Formula; Space group; Functional; Remark; Result; measured
Zr2PdPtAl2; P-6m2, no. 187; r2SCAN meta-GGA; -; Fermi-level density of states g(E_F) in the presence of SOC 0.57 per eV per atom; -
ordered WTe0.5Se1.5; P3m1, no. 156; r2SCAN+rVV10; -; "E above hull 32 meV atom⁻¹; cohesive energy per atom 5.02 eV/atom; volumetric mass density 9.29 g/cm³; ΔE_f with SOC -0.431 eV/atom"; -
MgFeAs2O7; P2_1/c, no. 14; r2SCAN+U; -; net magnetization 0.0 μ_B/atom; -
Au7Sn2Ge2; C2/m; r2SCAN meta-GGA; -; Fermi-level density of states g(E_F) in the presence of SOC 0.39 per eV per atom; -
K4RhSbCl12; P4/mmm, no. 123; r2SCAN+rVV10; -; "5p orbital population per Sb atom (occupied states) 2.2; 3p orbital population per Cl atom (occupied states) 5.5; centre of gravity of the occupied Cl 3p states with respect to the top of the valence band -3.01 eV"; -
TiVRu2; Fm-3m; r2SCAN meta-GGA; -; "mean atoms-in-molecules (AIM) basin volume for Ti 8.8 Å3; mean atoms-in-molecules (AIM) basin volume for V 9.7 Å3; mean atoms-in-molecules (AIM) basin volume for Ru 18.5 Å3"; -
CeIrSi; P2_13, no. 198; r2SCAN meta-GGA; -; "3p orbital population per Si atom (occupied states) 2.8; normalized first moment of the occupied Si 3p projected density of states about E_F -3.28 eV"; -
HfCoAl2; Cmcm, no. 63; r2SCAN meta-GGA; -; "ħω_p 3.91 eV; √⟨v_F²⟩ 4.47 ×10⁵ m/s; ρλ 15.6 ×10⁻¹⁶ Ω m²; minimum unscreened plasma frequency 2.77 eV; Drude plasma energy (maximum over directions) 4.77 eV; product of resistivity and electron mean free path along the most favourable axis 10.9 ×10⁻¹⁶ Ω m²"; -
CuCoSe4; P2/m, no. 10; r2SCAN meta-GGA; -; net magnetization 0.0 μ_B/atom; -
cubic perovskite BTO; -; HSE06 hybrid DFT; -; calculated energy gap 3.2 eV; band gap = 3.41 eV (thermal gap from high-temperature equilibrium conductivity (above 600 C), conductivity minimum vs PO2)
Cs2Th(BO3)2; R-3m, no. 166; r2SCAN meta-GGA; -; "calculated direct band gap 4.80 eV; calculated SOC-corrected band gap 4.80 eV"; -
Ra2LuPuO6; Fm-3m, no. 225; r2SCAN+U; -; "mean atoms-in-molecules (AIM) basin volume for Ra 26.4 Å3; mean atoms-in-molecules (AIM) basin volume for Lu 11.6 Å3; mean atoms-in-molecules (AIM) basin volume for Pu 14.2 Å3; mean atoms-in-molecules (AIM) basin volume for O 14.4 Å3"; -
Y5RuPd4; P4/mmm, no. 123; r2SCAN meta-GGA; -; formation energy per atom -0.8 eV/atom; -
AgP2HS6; C2/c; r2SCAN meta-GGA; -; "mean atoms-in-molecules (AIM) basin volume for Ag 21.8 Å3; mean atoms-in-molecules (AIM) basin volume for P 10.7 Å3; mean atoms-in-molecules (AIM) basin volume for H 3.8 Å3; mean atoms-in-molecules (AIM) basin volume for S 27.4 Å3"; -
Sc3Ni4Ge2Si2; Immm; r2SCAN meta-GGA; -; formation energy per atom -0.9 eV/atom; -
Gd4Zn3Si5; Pmm2, no. 25; r2SCAN meta-GGA; -; "average Bader charge of Gd 1.50 e; average Bader charge of Zn -0.48 e; average Bader charge of Si -0.91 e"; -
Ba3FeUSe6; R-3c, no. 167; r2SCAN+rVV10; -; "B/G ratio 1.77; speed of sound (longitudinal) 3.77 km/s; transverse elastic wave velocity v_t 2.14 km/s; Debye sound velocity v_D 2.38 km/s; T_D 232 K; minimal lattice thermal conductivity (k_min) 0.48 W/m-K"; -
Li2ZrGeS4; P2/m, no. 10; r2SCAN meta-GGA; -; "hole mass 2° off the c-axis 0.20 mₑ; hole mass along the b-axis 0.82 mₑ; hole effective mass at 2° from the normal to the bc plane 1.9 mₑ"; -
Ag2P2O7; C2/m, no. 12; r2SCAN meta-GGA; -; "4d orbital population per Ag atom (occupied states) 9.4; centre of gravity of the occupied Ag 4d states with respect to the top of the valence band -2.63 eV; 3p orbital population per P atom (occupied states) 1.1; centre of gravity of the occupied P 3p states with respect to the top of the valence band -6.05 eV; 2p orbital population per O atom (occupied states) 5.0; centre of gravity of the occupied O 2p states with respect to the top of the valence band -3.69 eV"; -
V3Ir5; Cmmm, no. 65; r2SCAN meta-GGA; -; "3d orbital population per V atom (occupied states) 3.8; normalized first moment of the occupied V 3d projected density of states about E_F -2.44 eV; 5d orbital population per Ir atom (occupied states) 7.9; normalized first moment of the occupied Ir 5d projected density of states about E_F -3.73 eV"; -
Rb2LiAlAs2; Ibam, no. 72; r2SCAN+rVV10; -; "stiffness coefficient c44 10.3 GPa; stiffness coefficient c55 23.3 GPa; stiffness coefficient c66 10.7 GPa"; -
Zn2CrSbO6; P2_1/m, no. 11; r2SCAN+U; -; mean atomic volume 10 A^3/atom; -
RaDyAgTe3; Cmcm, no. 63; r2SCAN+rVV10; 4f levels left out; "calculated direct band gap 1.37 eV; calculated SOC-corrected band gap 0.79 eV; calculated SOC-corrected minimum direct gap 1.15 eV"; -
Tl2TiCl2F4; C2/m, no. 12; r2SCAN meta-GGA; -; "DOS effective mass m_d* of the conduction band 19 mₑ; CB effective density of states at 300 K 2.1e+21 cm⁻³; energy offset of the second conduction band from the first 0.00 eV; hole effective mass m_p* 1.4 mₑ; density of states effective mass of holes 3.7 mₑ; valence-band effective DOS at 300 K 1.8e+20 cm⁻³"; -
Si2BAs; I-42d, no. 122; r2SCAN meta-GGA; -; "effective hole mass parallel to the ab plane 0.31 mₑ; c-axis hole effective mass 0.37 mₑ"; -
Co5Pt4; I4/mmm, no. 139; r2SCAN meta-GGA; -; "ħω_p 5.26 eV; √⟨v_F²⟩ 5.27 ×10⁵ m/s; ρλ 11.5 ×10⁻¹⁶ Ω m²; minimum unscreened plasma frequency 5.25 eV; Drude plasma energy (maximum over directions) 5.27 eV; product of resistivity and electron mean free path along the most favourable axis 9.97 ×10⁻¹⁶ Ω m²"; -
Y3O2(SeO3)2Cl; Pnma, no. 62; r2SCAN meta-GGA; -; energy separation ΔE to the next valence band 0.00 eV; -
Ba2YbSeO6; Fm-3m, no. 225; HSE06 hybrid DFT; -; calculated energy gap 2.0 eV; -
strontium molybdate(IV); C2/m, no. 12; r2SCAN+U; -; "maximum sphere-projected spin moment 1.03 Bohr magnetons; E(best non-AM order) − E(best AM order) -272 meV per magnetic atom"; -
zinc(II) oxide; I4cm, no. 108; r2SCAN meta-GGA; -; "modulus of rigidity 34.8 GPa; tensile modulus 96.0 GPa; ν 0.38; volumetric mass density 5.11 g/cm³; K 132 GPa; universal anisotropic index 1.8"; "ZnO (P63mc): shear modulus = 46 GPa (polycrystal, 298 K), Young's modulus = 127 GPa (ceramic, 298 K, extrapolated to zero porosity), bulk modulus = 141.4 GPa; ZnO (hexagonal, P63mc): density = 5606 kg/m³, or 5.606 g/cm³ (293 K); ZnO (wurtzite, P63mc): Poisson's ratio = 0.353 (single crystal, average computed from measured stiffnesses)"
CuCo2(AsO4)2; P-1, no. 2; r2SCAN+U shifted to the HSE06 gap; -; "589 nm refractive index for polarization 22° off the c-axis 1.81; refractive index n at 19° from [010] (λ = 589 nm) 1.91; 589 nm refractive index along an indicatrix axis inclined at 45° to a 1.97"; -
ordered La3AsTe0.5Se1.5; C2/m, no. 12; r2SCAN+rVV10; -; calculated energy gap 0.0 eV; -